Relaxed structures from a DFT study of the reaction O-AlMeCl* + H → O-AlCl(CH2)* + H2 (hydrogen abstraction by a radical; following O-H* + AlMe2Cl → O-AlMeCl* + CH4; the grafted Al is bonded to one O and one OH of the surface) on α-cristobalite SiO2(101) with 4.9 single silanols per nm²

They can include metastable forms, forms that only their symmetry keeps from distorting, and reference structures, such as a clean host or a free molecule. Many lattices were held, and may come from another functional. Learned potentials proposed many of the starting structures, and made any amorphous part.

A slab (1 Al, 1 C, 1 Cl, 18 H, 64 O and 32 Si atoms), relaxed in r2SCAN+rVV10 with the first 40 atoms held:
117
Lattice="12.8567 0 0 -2.0524 12.6918 0 0 0 25" pbc="T T F"
H 7.08 2.814 6
H 3.353 5.987 6
H -0.375 9.16 6
H 8.755 12.333 6
H 1.73 0.184 6.474
H 10.859 3.357 6.474
H 7.132 6.53 6.474
H 3.405 9.703 6.474
O 5.86 1.102 7.332
O 2.133 4.275 7.332
O 11.262 7.448 7.332
O 7.535 10.621 7.332
Si 6.589 2.542 7.355
Si 2.862 5.715 7.355
Si -0.866 8.888 7.355
Si 8.264 12.061 7.355
Si 2.254 0.295 7.843
O 9.267 0.518 7.774
Si 11.383 3.467 7.843
O 5.539 3.691 7.774
Si 7.656 6.64 7.843
O 1.812 6.864 7.774
Si 3.929 9.813 7.843
O 10.941 10.037 7.774
O 0 2.816 7.898
O 9.129 5.989 7.898
O 5.402 9.162 7.898
O 1.675 12.335 7.898
Si 5.232 0.017 8.345
O 2.383 1.84 8.29
Si 1.505 3.19 8.345
O 11.512 5.013 8.29
Si 10.634 6.363 8.345
O 7.785 8.186 8.29
Si 6.907 9.536 8.345
O 4.058 11.358 8.29
O 7.806 2.577 8.414
O 4.078 5.75 8.414
O 0.351 8.923 8.414
O 9.481 12.096 8.414
Si 9.106 1.718 8.859
O 10.408 2.676 8.864
Si 5.379 4.895 8.855
O 6.682 5.85 8.866
Si 1.653 8.066 8.857
O 2.955 9.022 8.864
Si 10.773 11.237 8.852
O -0.775 12.187 8.866
O 5.254 0.636 9.836
O 1.509 3.822 9.831
O 10.658 7.008 9.82
O 6.96 10.178 9.811
O 10.511 10.664 10.339
O 8.91 1.161 10.361
O 5.182 4.374 10.375
O 1.499 7.496 10.366
O 9.162 5.357 11.221
Si 9.95 6.773 11.244
O 5.38 8.611 11.227
Si 6.216 10.013 11.218
O 1.597 11.788 11.247
Si 4.562 0.438 11.28
O 0.028 2.186 11.263
Si 0.826 3.598 11.273
O 5.235 11.259 11.44
O 8.921 7.987 11.533
O 3.622 1.723 11.57
O -0.175 4.83 11.593
Si 9.331 1.372 11.915
Si 5.619 4.607 11.918
Si 1.879 7.781 11.919
Si 10.983 10.866 11.875
O -0.409 10.233 12.063
O 10.81 0.785 12.185
O 7.087 4.017 12.202
O 1.979 9.358 12.229
O 9.434 2.945 12.285
O 5.726 6.192 12.287
O 3.358 7.222 12.293
O -1.748 12.429 12.259
O 5.685 0.372 12.439
Si 12.365 1.137 12.399
O 1.98 3.621 12.408
Si 8.65 4.346 12.393
O 11.091 6.8 12.39
Si 4.912 7.571 12.366
O 7.354 9.98 12.367
Si 1.106 10.713 12.359
Si -0.431 5.951 12.739
Si 8.663 9.09 12.691
Si 4.987 12.214 12.746
O 8.266 0.59 12.842
Si 3.328 2.789 12.751
O 0.816 6.979 12.833
O 9.938 10.07 12.834
O 4.55 3.851 12.863
O 8.917 5.07 13.832
O 5.349 8.31 13.829
O 1.275 11.421 13.808
O -0.228 1.803 13.862
H 6.313 8.18 14.025
O 4.841 11.28 14.021
O 3.008 2.018 14.146
O 8.216 8.295 14.056
H 0.68 1.748 14.191
H 9.826 5.015 14.166
O -0.784 5.23 14.156
H 8.621 7.433 14.229
H 3.391 1.14 14.273
H -0.362 4.387 14.354
H 1.699 10.874 14.495
Al 4.847 9.835 14.966
Cl 2.833 9.263 15.487
H 7.154 10.047 16.053
C 6.162 9.714 16.376
H 6.271 8.7 16.775
H 5.87 10.353 17.217

A slab (1 Al, 1 C, 1 Cl, 18 H, 64 O and 32 Si atoms), relaxed in r2SCAN+rVV10 with the first 40 atoms held:
117
Lattice="12.8567 0 0 -2.0524 12.6918 0 0 0 25" pbc="T T F"
H 7.08 2.814 6
H 3.353 5.987 6
H -0.375 9.16 6
H 8.755 12.333 6
H 1.73 0.184 6.474
H 10.859 3.357 6.474
H 7.132 6.53 6.474
H 3.405 9.703 6.474
O 5.86 1.102 7.332
O 2.133 4.275 7.332
O 11.262 7.448 7.332
O 7.535 10.621 7.332
Si 6.589 2.542 7.355
Si 2.862 5.715 7.355
Si -0.866 8.888 7.355
Si 8.264 12.061 7.355
Si 2.254 0.295 7.843
O 9.267 0.518 7.774
Si 11.383 3.467 7.843
O 5.539 3.691 7.774
Si 7.656 6.64 7.843
O 1.812 6.864 7.774
Si 3.929 9.813 7.843
O 10.941 10.037 7.774
O 0 2.816 7.898
O 9.129 5.989 7.898
O 5.402 9.162 7.898
O 1.675 12.335 7.898
Si 5.232 0.017 8.345
O 2.383 1.84 8.29
Si 1.505 3.19 8.345
O 11.512 5.013 8.29
Si 10.634 6.363 8.345
O 7.785 8.186 8.29
Si 6.907 9.536 8.345
O 4.058 11.358 8.29
O 7.806 2.577 8.414
O 4.078 5.75 8.414
O 0.351 8.923 8.414
O 9.481 12.096 8.414
Si 1.644 8.063 8.846
Si 9.106 1.72 8.858
O 10.409 2.674 8.868
Si 5.377 4.895 8.857
O 6.683 5.847 8.866
O 2.954 9.014 8.868
Si 10.785 11.237 8.855
O -0.775 12.2 8.863
O 5.229 0.663 9.828
O 1.523 3.843 9.815
O 10.645 7.007 9.823
O 6.972 10.157 9.831
O 1.395 7.458 10.32
O 8.915 1.159 10.369
O 5.18 4.365 10.373
O 10.627 10.655 10.352
O 0.061 2.177 11.223
O 9.217 5.327 11.243
O 5.482 8.502 11.234
O 1.727 11.689 11.243
Si 4.549 0.416 11.271
Si 0.843 3.596 11.251
Si 9.984 6.759 11.269
Si 6.308 9.894 11.268
O -0.184 4.797 11.581
O 8.956 7.957 11.612
O 5.277 11.113 11.556
O 3.567 1.633 11.655
Si 1.9 7.669 11.84
Si 9.396 1.358 11.907
Si 5.642 4.559 11.916
Si 11.096 10.879 11.892
O 3.373 7.02 12.006
O 7.119 3.957 12.14
O 10.87 0.766 12.157
O 2.06 9.23 12.194
O -0.298 10.269 12.184
O -1.657 12.453 12.24
O 9.465 2.915 12.319
Si 4.88 7.482 12.336
O 5.755 0.415 12.37
Si 12.427 1.137 12.376
O 2.003 3.63 12.371
Si 8.666 4.318 12.394
O 5.74 6.117 12.361
O 11.149 6.79 12.389
O 7.425 9.909 12.43
Si 1.265 10.632 12.405
Si -0.401 5.908 12.743
Si 5.024 12.253 12.656
O 8.35 0.521 12.845
Si 3.314 2.777 12.785
O 0.882 6.894 12.833
Si 8.783 9.074 12.784
O 10.013 10.12 12.819
O 4.601 3.757 12.857
O 4.996 8.33 13.735
O -0.185 1.824 13.832
O 8.868 5.032 13.845
O 1.663 11.247 13.82
H 5.034 10.489 14.087
O 4.629 11.379 14.054
H 0.721 1.774 14.175
O 2.903 2.145 14.214
H 9.77 5.031 14.198
O -0.751 5.182 14.156
O 8.639 8.374 14.232
H -0.372 4.31 14.321
H 8.547 7.415 14.255
H 4.728 7.911 14.559
H 3.544 1.622 14.73
Al 2.926 11.316 14.999
H 2.888 8.842 15.623
Cl 5.008 0.565 15.921
C 3.142 9.769 16.149
H 4.147 9.664 16.572
H 2.457 9.832 17

A slab (1 Al, 1 C, 1 Cl, 18 H, 64 O and 32 Si atoms), relaxed in r2SCAN+rVV10 with the first 40 atoms held:
117
Lattice="12.8567 0 0 -2.0524 12.6918 0 0 0 25" pbc="T T F"
H 7.08 2.814 6
H 3.353 5.987 6
H -0.375 9.16 6
H 8.755 12.333 6
H 1.73 0.184 6.474
H 10.859 3.357 6.474
H 7.132 6.53 6.474
H 3.405 9.703 6.474
O 5.86 1.102 7.332
O 2.133 4.275 7.332
O 11.262 7.448 7.332
O 7.535 10.621 7.332
Si 6.589 2.542 7.355
Si 2.862 5.715 7.355
Si -0.866 8.888 7.355
Si 8.264 12.061 7.355
Si 2.254 0.294 7.843
O 9.266 0.518 7.774
Si 11.383 3.467 7.843
O 5.539 3.691 7.774
Si 7.656 6.64 7.843
O 1.812 6.864 7.774
Si 3.929 9.813 7.843
O 10.942 10.037 7.774
O 0 2.816 7.898
O 9.129 5.989 7.898
O 5.402 9.162 7.898
O 1.675 12.335 7.898
Si 5.232 0.017 8.345
O 2.383 1.84 8.29
Si 1.505 3.19 8.345
O 11.512 5.013 8.29
Si 10.634 6.363 8.345
O 7.785 8.186 8.29
Si 6.907 9.536 8.345
O 4.058 11.358 8.29
O 7.806 2.577 8.414
O 4.078 5.75 8.414
O 0.351 8.923 8.414
O 9.48 12.096 8.414
Si 9.106 1.718 8.857
O 10.407 2.674 8.868
Si 5.378 4.895 8.857
O 6.682 5.849 8.865
Si 1.65 8.064 8.851
O 2.953 9.021 8.865
Si 10.783 11.237 8.857
O -0.776 12.198 8.864
O 5.217 0.664 9.827
O 1.508 3.843 9.816
O 10.639 7.003 9.826
O 6.959 10.194 9.812
O 1.457 7.467 10.338
O 8.913 1.144 10.363
O 5.191 4.356 10.37
O 10.616 10.651 10.354
O 0.018 2.217 11.247
O 5.448 8.529 11.172
Si 6.25 9.934 11.224
Si 4.517 0.46 11.268
Si 0.815 3.629 11.252
O 9.181 5.356 11.265
Si 9.961 6.779 11.269
O 1.651 11.757 11.265
O 5.213 11.144 11.516
O 3.565 1.709 11.625
O -0.195 4.853 11.563
O 8.942 7.994 11.589
Si 9.371 1.356 11.906
Si 5.64 4.585 11.913
Si 1.911 7.73 11.871
Si 11.063 10.892 11.898
O 3.388 7.132 12.148
O 10.843 0.772 12.185
O 7.104 3.971 12.185
O 2.035 9.302 12.181
O -0.336 10.289 12.222
O -1.693 12.469 12.223
O 9.444 2.918 12.29
O 5.767 6.156 12.292
Si 4.93 7.53 12.349
O 5.717 0.443 12.373
Si 12.399 1.156 12.389
O 1.972 3.672 12.375
Si 8.658 4.324 12.411
O 11.117 6.822 12.402
O 7.373 9.969 12.385
Si 1.222 10.686 12.427
Si 4.978 12.265 12.644
Si -0.411 5.957 12.733
Si 8.712 9.119 12.737
O 8.314 0.521 12.834
Si 3.296 2.832 12.775
O 0.859 6.955 12.827
O 9.971 10.126 12.823
O 4.57 3.828 12.856
O 5.174 8.324 13.766
O 1.624 11.291 13.844
O -0.194 1.817 13.851
O 8.915 5.001 13.868
H 4.939 10.455 14.038
O 4.58 11.367 14.024
O -0.76 5.224 14.145
H 6.059 8.213 14.15
H 0.723 1.786 14.17
O 2.889 2.172 14.191
H 9.827 4.964 14.192
O 8.34 8.408 14.154
H -0.307 4.4 14.357
H 8.769 7.574 14.373
H 3.545 1.671 14.713
Al 2.896 11.377 15.016
H 3.197 8.935 15.701
Cl 5.06 0.67 15.845
C 3.118 9.89 16.231
H 2.26 9.811 16.906
H 4.008 9.99 16.862

A slab (1 Al, 1 C, 1 Cl, 19 H, 64 O and 32 Si atoms, net moment 1 μB), relaxed in r2SCAN+rVV10 with the first 40 atoms held:
118
Lattice="12.8567 0 0 -2.0524 12.6918 0 0 0 25" pbc="T T F"
H 7.08 2.814 6
H 3.353 5.987 6
H -0.375 9.16 6
H 8.755 12.333 6
H 1.73 0.184 6.474
H 10.859 3.357 6.474
H 7.132 6.53 6.474
H 3.405 9.703 6.474
O 5.86 1.102 7.332
O 2.133 4.275 7.332
O 11.262 7.448 7.332
O 7.535 10.621 7.332
Si 6.589 2.542 7.355
Si 2.862 5.715 7.355
Si -0.866 8.888 7.355
Si 8.264 12.061 7.355
Si 2.254 0.294 7.843
O 9.266 0.518 7.774
Si 11.383 3.467 7.843
O 5.539 3.691 7.774
Si 7.656 6.64 7.843
O 1.812 6.864 7.774
Si 3.929 9.813 7.843
O 10.942 10.037 7.774
O 0 2.816 7.898
O 9.129 5.989 7.898
O 5.402 9.162 7.898
O 1.675 12.335 7.898
Si 5.232 0.017 8.345
O 2.383 1.84 8.29
Si 1.505 3.19 8.345
O 11.512 5.013 8.29
Si 10.634 6.363 8.345
O 7.785 8.186 8.29
Si 6.907 9.536 8.345
O 4.058 11.358 8.29
O 7.806 2.577 8.414
O 4.078 5.75 8.414
O 0.351 8.923 8.414
O 9.48 12.096 8.414
Si 9.108 1.72 8.853
O 10.408 2.677 8.867
Si 5.377 4.892 8.853
O 6.679 5.849 8.864
Si 1.65 8.062 8.852
O 2.952 9.021 8.864
Si 10.785 11.237 8.858
O -0.776 12.2 8.862
O 5.22 0.672 9.823
O 1.516 3.862 9.805
O 10.647 7.012 9.822
O 6.926 10.181 9.825
O 5.192 4.31 10.349
O 1.457 7.457 10.335
O 8.929 1.145 10.357
O 10.632 10.659 10.36
O 0.049 2.218 11.224
Si 0.827 3.641 11.239
O 9.157 5.392 11.248
Si 4.523 0.465 11.264
Si 9.964 6.798 11.263
O 5.436 8.554 11.252
Si 6.247 9.951 11.263
O 1.69 11.744 11.263
O 3.543 1.694 11.619
O -0.201 4.846 11.554
O 8.966 8.028 11.585
O 5.238 11.181 11.581
Si 9.41 1.393 11.886
Si 5.655 4.549 11.885
Si 1.92 7.706 11.868
Si -1.763 10.905 11.9
O 3.39 7.091 12.137
O 10.873 0.791 12.176
O 9.504 2.961 12.237
O 7.122 3.933 12.154
O 5.787 6.123 12.218
O 2.047 9.279 12.175
O -0.307 10.303 12.227
O -1.663 12.483 12.223
O 5.723 0.485 12.369
Si 12.431 1.172 12.377
O 1.99 3.697 12.354
Si 8.665 4.334 12.383
O 11.116 6.816 12.4
Si 4.932 7.483 12.373
O 7.398 9.993 12.401
Si 1.261 10.674 12.425
Si -0.414 5.947 12.729
Si 8.739 9.144 12.741
Si 5.004 12.345 12.663
O 8.342 0.6 12.834
Si 3.295 2.83 12.762
O 4.592 3.797 12.842
O 0.858 6.94 12.823
O 10.001 10.147 12.831
O -0.157 1.852 13.831
O 5.163 8.135 13.848
O 1.683 11.278 13.837
O 8.91 4.993 13.851
H 0.762 1.824 14.147
O -0.762 5.203 14.136
O 4.62 11.584 14.12
O 2.861 2.186 14.177
H 9.821 4.952 14.177
H 6.062 8.073 14.198
O 8.388 8.429 14.163
H -0.339 4.355 14.316
H 8.845 7.611 14.388
H 5.256 10.929 14.464
H 3.496 1.685 14.726
Al 2.908 11.423 15.048
H 6.616 10.092 15.511
H 3.415 9.01 15.751
Cl 4.87 0.682 15.963
C 3.232 9.958 16.268
H 2.361 9.81 16.917
H 4.082 10.143 16.934

A slab (1 Al, 1 C, 1 Cl, 19 H, 64 O and 32 Si atoms, net moment 1 μB), relaxed in r2SCAN+rVV10 with the first 40 atoms held:
118
Lattice="12.8567 0 0 -2.0524 12.6918 0 0 0 25" pbc="T T F"
H 7.08 2.814 6
H 3.353 5.987 6
H -0.375 9.16 6
H 8.755 12.333 6
H 1.73 0.184 6.474
H 10.859 3.357 6.474
H 7.132 6.53 6.474
H 3.405 9.703 6.474
O 5.86 1.102 7.332
O 2.133 4.275 7.332
O 11.262 7.448 7.332
O 7.535 10.621 7.332
Si 6.589 2.542 7.355
Si 2.862 5.715 7.355
Si -0.866 8.888 7.355
Si 8.264 12.061 7.355
Si 2.254 0.294 7.843
O 9.266 0.518 7.774
Si 11.383 3.467 7.843
O 5.539 3.691 7.774
Si 7.656 6.64 7.843
O 1.812 6.864 7.774
Si 3.929 9.813 7.843
O 10.942 10.037 7.774
O 0 2.816 7.898
O 9.129 5.989 7.898
O 5.402 9.162 7.898
O 1.675 12.335 7.898
Si 5.232 0.017 8.345
O 2.383 1.84 8.29
Si 1.505 3.19 8.345
O 11.512 5.013 8.29
Si 10.634 6.363 8.345
O 7.785 8.186 8.29
Si 6.907 9.536 8.345
O 4.058 11.358 8.29
O 7.806 2.577 8.414
O 4.078 5.75 8.414
O 0.351 8.923 8.414
O 9.48 12.096 8.414
Si 9.107 1.721 8.853
O 10.408 2.676 8.867
Si 5.378 4.892 8.854
O 6.68 5.849 8.865
Si 1.65 8.063 8.851
O 2.953 9.02 8.866
Si 10.784 11.237 8.858
O -0.776 12.2 8.863
O 5.218 0.674 9.822
O 1.511 3.854 9.81
O 10.647 7.012 9.821
O 6.925 10.179 9.826
O 1.451 7.455 10.333
O 8.925 1.15 10.36
O 5.193 4.31 10.35
O 10.628 10.656 10.359
O 0.041 2.216 11.238
Si 0.822 3.637 11.246
O 9.157 5.387 11.243
O 1.68 11.744 11.248
Si 4.515 0.464 11.26
Si 9.959 6.796 11.259
O 5.431 8.553 11.252
Si 6.244 9.949 11.264
O 3.538 1.693 11.62
O -0.201 4.848 11.561
O 8.953 8.022 11.573
O 5.235 11.181 11.579
Si 9.403 1.393 11.891
Si 5.652 4.55 11.887
Si 1.915 7.706 11.865
Si 11.084 10.899 11.901
O 3.383 7.088 12.133
O 10.863 0.786 12.18
O 7.119 3.939 12.163
O 5.781 6.125 12.22
O 2.046 9.28 12.166
O -0.314 10.297 12.225
O -1.674 12.475 12.228
O 9.498 2.96 12.25
O 5.714 0.482 12.366
Si 12.421 1.165 12.386
O 1.984 3.69 12.364
Si 8.663 4.337 12.385
O 11.109 6.819 12.397
Si 4.924 7.483 12.373
O 7.391 9.986 12.406
Si 1.254 10.672 12.41
Si -0.419 5.952 12.73
Si 8.732 9.13 12.738
Si 4.995 12.344 12.66
O 8.332 0.601 12.835
Si 3.294 2.827 12.766
O 4.588 3.797 12.844
O 0.852 6.948 12.825
O 9.992 10.137 12.83
O -0.175 1.835 13.844
O 8.912 5.013 13.846
O 5.137 8.137 13.847
O 1.681 11.287 13.816
O -0.773 5.216 14.14
O 4.607 11.586 14.115
H 0.744 1.813 14.16
O 2.87 2.18 14.183
H 9.824 4.966 14.173
H 6.039 8.117 14.196
O 8.392 8.401 14.153
H -0.334 4.38 14.336
H 8.792 7.541 14.328
H 5.251 10.958 14.488
H 3.504 1.672 14.725
Al 2.897 11.407 15.031
H 6.683 10.154 15.627
H 3.367 8.888 15.854
Cl 4.853 0.63 16.003
H 6.026 10.02 15.964
C 3.213 9.913 16.192
H 3.179 9.983 17.279

A slab (1 Al, 1 C, 1 Cl, 17 H, 64 O and 32 Si atoms, net moment 1 μB), relaxed in r2SCAN+rVV10 with the first 40 atoms held:
116
Lattice="12.8567 0 0 -2.0524 12.6918 0 0 0 25" pbc="T T F"
H 7.08 2.814 6
H 3.353 5.987 6
H -0.375 9.16 6
H 8.755 12.333 6
H 1.73 0.184 6.474
H 10.859 3.357 6.474
H 7.132 6.53 6.474
H 3.405 9.703 6.474
O 5.86 1.102 7.332
O 2.133 4.275 7.332
O 11.262 7.448 7.332
O 7.535 10.621 7.332
Si 6.589 2.542 7.355
Si 2.862 5.715 7.355
Si -0.866 8.888 7.355
Si 8.264 12.061 7.355
Si 2.254 0.295 7.843
O 9.267 0.518 7.774
Si 11.383 3.467 7.843
O 5.539 3.691 7.774
Si 7.656 6.64 7.843
O 1.812 6.864 7.774
Si 3.929 9.813 7.843
O 10.941 10.037 7.774
O 0 2.816 7.898
O 9.129 5.989 7.898
O 5.402 9.162 7.898
O 1.675 12.335 7.898
Si 5.232 0.017 8.345
O 2.383 1.84 8.29
Si 1.505 3.19 8.345
O 11.512 5.013 8.29
Si 10.634 6.363 8.345
O 7.785 8.186 8.29
Si 6.907 9.536 8.345
O 4.058 11.358 8.29
O 7.806 2.577 8.414
O 4.078 5.75 8.414
O 0.351 8.923 8.414
O 9.481 12.096 8.414
Si 9.106 1.718 8.857
O 10.407 2.674 8.867
Si 5.379 4.895 8.856
O 6.682 5.849 8.865
Si 1.65 8.064 8.851
O 2.953 9.02 8.865
Si 10.783 11.237 8.856
O -0.776 12.198 8.863
O 5.219 0.671 9.824
O 1.509 3.842 9.816
O 10.644 7.004 9.825
O 6.954 10.19 9.815
O 1.452 7.466 10.337
O 8.912 1.145 10.362
O 5.189 4.354 10.369
O 10.609 10.653 10.353
O 0.026 2.207 11.244
O 5.45 8.523 11.178
Si 6.254 9.927 11.231
O 1.662 11.748 11.242
Si 4.518 0.456 11.263
Si 0.818 3.622 11.252
O 9.187 5.349 11.253
Si 9.965 6.773 11.265
O 5.219 11.137 11.531
O 3.558 1.697 11.628
O -0.194 4.842 11.567
O 8.942 7.984 11.587
Si 9.374 1.357 11.904
Si 5.641 4.579 11.911
Si 1.911 7.725 11.869
Si 11.063 10.885 11.896
O 3.386 7.123 12.137
O 10.845 0.77 12.179
O 7.108 3.966 12.175
O 2.038 9.297 12.182
O -0.333 10.283 12.201
O -1.693 12.461 12.233
O 9.45 2.918 12.291
O 5.766 6.147 12.297
O 5.719 0.444 12.367
Si 12.401 1.151 12.388
O 1.977 3.667 12.375
Si 8.66 4.323 12.402
O 11.119 6.814 12.399
Si 4.927 7.522 12.353
O 7.381 9.96 12.388
Si 1.224 10.684 12.408
Si 4.98 12.268 12.648
Si -0.41 5.95 12.735
Si 8.718 9.106 12.739
O 8.316 0.525 12.834
Si 3.298 2.823 12.776
O 0.859 6.95 12.827
O 9.977 10.113 12.824
O 4.576 3.813 12.854
O -0.195 1.821 13.847
O 5.161 8.313 13.772
O 1.619 11.307 13.819
O 8.914 5.011 13.857
O 4.574 11.39 14.038
O -0.757 5.217 14.147
H 4.931 10.478 14.073
H 0.718 1.781 14.174
O 2.891 2.17 14.196
H 9.823 4.962 14.189
H 6.037 8.196 14.171
O 8.361 8.387 14.156
H -0.322 4.379 14.343
H 8.758 7.528 14.339
H 3.544 1.667 14.719
Al 2.876 11.381 15.003
Cl 5.042 0.649 15.878
H 2.44 8.973 16.07
C 3.056 9.867 16.166
H 3.718 9.805 17.029

A slab (1 Al, 1 C, 1 Cl, 17 H, 64 O and 32 Si atoms, net moment 1 μB), relaxed in r2SCAN+rVV10 with the first 40 atoms held:
116
Lattice="12.8567 0 0 -2.0524 12.6918 0 0 0 25" pbc="T T F"
H 7.08 2.814 6
H 3.353 5.987 6
H -0.375 9.16 6
H 8.755 12.333 6
H 1.73 0.184 6.474
H 10.859 3.357 6.474
H 7.132 6.53 6.474
H 3.405 9.703 6.474
O 5.86 1.102 7.332
O 2.133 4.275 7.332
O 11.262 7.448 7.332
O 7.535 10.621 7.332
Si 6.589 2.542 7.355
Si 2.862 5.715 7.355
Si -0.866 8.888 7.355
Si 8.264 12.061 7.355
Si 2.254 0.295 7.843
O 9.267 0.518 7.774
Si 11.383 3.467 7.843
O 5.539 3.691 7.774
Si 7.656 6.64 7.843
O 1.812 6.864 7.774
Si 3.929 9.813 7.843
O 10.941 10.037 7.774
O 0 2.816 7.898
O 9.129 5.989 7.898
O 5.402 9.162 7.898
O 1.675 12.335 7.898
Si 5.232 0.017 8.345
O 2.383 1.84 8.29
Si 1.505 3.19 8.345
O 11.512 5.013 8.29
Si 10.634 6.363 8.345
O 7.785 8.186 8.29
Si 6.907 9.536 8.345
O 4.058 11.358 8.29
O 7.806 2.577 8.414
O 4.078 5.75 8.414
O 0.351 8.923 8.414
O 9.481 12.096 8.414
Si 9.106 1.718 8.857
O 10.407 2.674 8.868
Si 5.379 4.895 8.857
O 6.683 5.848 8.865
Si 1.65 8.064 8.851
O 2.954 9.021 8.865
Si 10.783 11.237 8.857
O -0.776 12.198 8.863
O 5.216 0.667 9.826
O 1.506 3.843 9.815
O 10.642 7.003 9.826
O 6.953 10.191 9.815
O 1.451 7.469 10.338
O 8.91 1.146 10.363
O 5.189 4.357 10.37
O 10.611 10.653 10.354
O 0.023 2.207 11.243
O 5.449 8.522 11.177
Si 6.251 9.927 11.231
Si 4.516 0.456 11.265
Si 0.813 3.623 11.25
O 9.185 5.347 11.255
Si 9.962 6.772 11.265
O 1.657 11.749 11.253
O 5.214 11.134 11.531
O 3.557 1.699 11.628
O -0.201 4.842 11.564
O 8.939 7.983 11.585
Si 9.369 1.355 11.907
Si 5.638 4.582 11.914
Si 1.907 7.726 11.871
Si 11.06 10.886 11.899
O 3.383 7.125 12.138
O 10.841 0.77 12.182
O 7.103 3.969 12.18
O 2.033 9.298 12.189
O -0.336 10.285 12.21
O -1.698 12.462 12.234
O 9.443 2.916 12.296
O 5.762 6.151 12.302
O 5.717 0.443 12.369
Si 12.397 1.152 12.389
O 1.972 3.671 12.371
Si 8.657 4.323 12.406
O 11.115 6.814 12.4
Si 4.923 7.526 12.354
O 7.378 9.96 12.388
Si 1.221 10.685 12.418
Si -0.414 5.949 12.733
Si 8.714 9.104 12.738
Si 4.976 12.263 12.65
O 8.313 0.519 12.836
Si 3.292 2.827 12.774
O 0.856 6.947 12.825
O 9.973 10.112 12.823
O 4.571 3.818 12.854
O -0.198 1.823 13.847
O 5.154 8.322 13.771
O 1.615 11.305 13.831
O 8.913 5.013 13.859
O 4.565 11.381 14.038
O -0.761 5.214 14.145
H 4.913 10.465 14.065
H 0.717 1.788 14.171
O 2.88 2.175 14.193
H 9.823 4.967 14.188
H 6.031 8.208 14.169
O 8.355 8.385 14.154
H -0.325 4.377 14.342
H 8.75 7.524 14.337
H 3.536 1.68 14.72
Al 2.871 11.407 15.013
Cl 5.064 0.695 15.84
H 2.444 9.029 16.163
C 3.03 9.944 16.241
H 3.651 9.947 17.137

A slab (1 Al, 1 C, 1 Cl, 17 H, 64 O and 32 Si atoms, net moment 1 μB), relaxed in r2SCAN+rVV10 with the first 40 atoms held:
116
Lattice="12.8567 0 0 -2.0524 12.6918 0 0 0 25" pbc="T T F"
H 7.08 2.814 6
H 3.353 5.987 6
H -0.375 9.16 6
H 8.755 12.333 6
H 1.73 0.184 6.474
H 10.859 3.357 6.474
H 7.132 6.53 6.474
H 3.405 9.703 6.474
O 5.86 1.102 7.332
O 2.133 4.275 7.332
O 11.262 7.448 7.332
O 7.535 10.621 7.332
Si 6.589 2.542 7.355
Si 2.862 5.715 7.355
Si -0.866 8.888 7.355
Si 8.264 12.061 7.355
Si 2.254 0.295 7.843
O 9.267 0.518 7.774
Si 11.383 3.467 7.843
O 5.539 3.691 7.774
Si 7.656 6.64 7.843
O 1.812 6.864 7.774
Si 3.929 9.813 7.843
O 10.941 10.037 7.774
O 0 2.816 7.898
O 9.129 5.989 7.898
O 5.402 9.162 7.898
O 1.675 12.335 7.898
Si 5.232 0.017 8.345
O 2.383 1.84 8.29
Si 1.505 3.19 8.345
O 11.512 5.013 8.29
Si 10.634 6.363 8.345
O 7.785 8.186 8.29
Si 6.907 9.536 8.345
O 4.058 11.358 8.29
O 7.806 2.577 8.414
O 4.078 5.75 8.414
O 0.351 8.923 8.414
O 9.481 12.096 8.414
Si 1.644 8.063 8.845
Si 9.106 1.719 8.857
O 10.408 2.673 8.867
Si 5.378 4.896 8.859
O 6.683 5.847 8.865
O 2.954 9.013 8.869
Si 10.784 11.238 8.855
O -0.775 12.199 8.863
O 5.23 0.659 9.83
O 1.528 3.841 9.816
O 10.644 7.004 9.824
O 6.976 10.157 9.83
O 1.391 7.452 10.316
O 8.914 1.151 10.365
O 5.179 4.378 10.38
O 10.624 10.658 10.353
O 0.058 2.173 11.213
Si 0.843 3.59 11.249
O 9.211 5.327 11.246
O 5.495 8.484 11.219
O 1.72 11.689 11.245
Si 4.551 0.412 11.273
Si 9.982 6.756 11.27
Si 6.309 9.884 11.262
O 5.271 11.098 11.548
O -0.183 4.793 11.576
O 8.958 7.958 11.616
O 3.574 1.633 11.656
Si 1.891 7.664 11.836
Si 9.391 1.353 11.904
Si 5.635 4.572 11.926
Si 11.091 10.883 11.892
O 3.365 7.02 12.005
O 10.867 0.766 12.156
O 7.11 3.967 12.152
O 2.053 9.227 12.184
O -0.304 10.267 12.181
O -1.657 12.456 12.244
O 9.452 2.91 12.313
Si 4.869 7.493 12.336
O 5.755 0.4 12.374
Si 12.424 1.14 12.371
O 1.997 3.616 12.376
Si 8.661 4.317 12.398
O 5.73 6.128 12.382
O 11.147 6.781 12.391
O 7.419 9.899 12.432
Si 1.258 10.627 12.4
Si -0.403 5.899 12.742
Si 5.026 12.237 12.652
O 8.349 0.507 12.839
Si 3.315 2.773 12.788
O 0.876 6.891 12.831
Si 8.784 9.075 12.787
O 10.006 10.129 12.819
O 4.592 3.765 12.859
O 4.962 8.379 13.715
O -0.188 1.84 13.822
O 8.87 5.025 13.85
O 1.661 11.229 13.82
H 5.013 10.444 14.041
O 4.638 11.351 14.045
H 0.716 1.783 14.17
O 2.914 2.133 14.217
H 9.776 5.044 14.191
O -0.746 5.162 14.151
O 8.662 8.384 14.24
H -0.398 4.272 14.289
H 8.485 7.438 14.277
H 4.42 8.138 14.478
H 3.554 1.605 14.727
Al 2.94 11.276 14.976
Cl 5.024 0.499 15.939
C 3.168 9.684 16.045
H 2.42 8.891 16.091
H 3.98 9.506 16.751
